Computed values

Task: estimate the optB88-vdW//r2SCAN+rVV10 result for tricarbonyl(cycloheptatriene)molybdenum adsorbed on a full inhibitor layer of (dimethylamino)trimethylsilane (bound by SiMe3(NMe2) → SiC5H14N* + ½ H2; 2.0 per nm²), less one molecule per cell, on bare Mo(110) (1.54 nm² cell) (remark: not checked against measurements; the adsorbed molecule has taken so much charge that it has all but reacted).
Answer: E_ads of the molecule (negative = bound) -5.01 eV

Q: What does r2SCAN+rVV10//rev-vdW-DF2 give for the reaction C2H5* → CH3CH* + H* on Ni/Si-terminated NiSi(111) (remark: not checked against measurements)?
A: The Δ_rE for separately adsorbed species is 0.03 eV.

Q: What does HSE06 give for interstitial B in 4H-SiC (space group P63mc) (4H polytype, charge 0, spin 1/2, about Cs symmetry) (remark: this charge is never the stable one)?
A: The integrated spin density summed over all B sites is 0.07 electrons, the integrated spin density summed over all C sites is 0.64 electrons and the integrated spin density summed over all Si sites is 0.29 electrons.

Q: What does r2SCAN give for an H atom (neighbours Ga at 1.68 Å (which has 4 O), In at 1.90 Å (5 O), Zn at 2.16 Å (4 O); nearest O at 2.41 and 2.44 Å) at interstitial H (charge -1; as H on metal; nearest metals Ga at 1.7 Å, In at 1.9 Å, Zn at 2.2 Å, Ga at 3.0 Å and In at 3.4 Å) in amorphous indium gallium zinc oxide with an atomic ratio of In:Ga:Zn = 3:1:2 (remark: such values missed their lab check, which had only other elements; a learned potential made the glass; the structure isn't a minimum in HSE06; usually not the lowest form at this charge)?
A: The NQCC C_Q for ²H is 0.077 MHz and the asymmetry parameter of the nuclear quadrupole interaction is 0.27.

Q: What does PBEsol give for polar orthorhombic ZrO2 containing Sn on 6.25% of cation sites and uncompensated V_O on 3.12% of O sites (fully relaxed Zr30Sn2O62 supercell, one special quasi-random structure) (remark: not checked against measurements)?
A: The a lattice parameter is 5.277 angstrom, the b-axis lattice parameter is 5.037 angstrom and the c-axis lattice constant is 5.091 angstrom.

Task: estimate the rev-vdW-DF2 with HSE06 band edges result for As_i in InP (indium phosphide) (chemical potentials referenced to the elemental phases) (remark: a lower state may be missing; the guest may have taken a host atom's site; not checked against measurements).
Answer: defect formation energy at mid-gap 2.85 eV and most stable charge state with the Fermi level at midgap 1 e

Task: estimate the r2SCAN result for (111) cleavage through a layer of substitutional Cr on Cu sites in Cu (space group Fm-3m, cubic) (Cr coverage 4.52 atoms nm⁻² or 1 per 4 primitive 1×1 cells of the plane, no net cell charge, cut through a 2.06 Å interlayer gap, Cr embedded in the bulk before separation).
Answer: net Bader charge of chromium 0.73 e, minimum Cr-Cu distance 2.527 angstrom, local magnetic moment on Cr 3.21 μB and dilation normal to the plane of the sheet 0.10 angstrom

Task: estimate the r2SCAN result for Si.
Answer: top of the phonon bands (216-site supercell) 519 cm-1

Task: estimate the PBEsol result for W_3 cluster on the clean distorted cubic TaN(100) surface (most stable cluster geometry obtained, surface reaction not included) (remark: the same calculation in r2SCAN+rVV10 missed its lab check; rests on an intact structure that is metastable against reacting with the surface; a soft, vacancy-free slab, unlike the real crystal).
Answer: cluster binding energy per atom vs. separated adatoms on the surface (positive = bound) 1.41 eV, dissociation energy for loss of one atom as an isolated adatom 2.08 eV, energy per metal atom referenced to the bulk phase of the metal 2.66 eV and energy released per atom on forming the adsorbed cluster from free gas-phase atoms (positive if exothermic) 6.48 eV

Q: What does DD-RSH-CAM give for Zn_Al in YAG (Al5O12Y3) (Wyckoff position 24d, coordinated by 4 O at an average distance of 1.77 Å) (remark: the host's gap may be too wide; this method missed its lab check)?
A: The (0/1-) CTL above the VBM is 2.15 eV and the (0/1-) CTL below the CBM is 5.94 eV.

Q: What does r2SCAN+rVV10 give for Ruddlesden-Popper Sr3Ti2O7 with 2 La for Sr and 2 Na for Sr in 2 formula units (lowest arrangement found, stress-free, space group Cc) (remark: not checked against measurements)?
A: The average bond length d_av of Ti is 1.930 angstrom, the shortest bond distance involving titanium is 1.772 angstrom, the CN_eff(Ti) is 5.6, the maximum displacement of titanium atoms from their ideal sites is 0.25 angstrom and the maximum displacement of oxygen atoms from their ideal sites is 0.35 angstrom.

Q: What does transition-state theory on r2SCAN+rVV10 give for tetrakis(tert-butoxo)hafnium adsorbed on a full inhibitor layer of 3-hexyne (bound by hexyne → C6H9* + ½ H2; 3.4 per nm²), less one molecule per cell, on W (110), bare (A = 1.48 nm², P = 10 Pa) (remark: not checked against measurements; with estimated vibrations)?
A: The log10 of the equilibrium fractional coverage by the intact molecule at 250 °C, ignoring reactions is -7.6.